[DFT-r2SCAN] orthorhombic CuMn₅ (space group Cmmm, #65): net magnetic moment = 0.00 μB per atom
[DFT-PBEsol] tetragonal RuCa₂LiO₆ (space group I4/m, #87): net magnetic moment = 0.07 μB per atom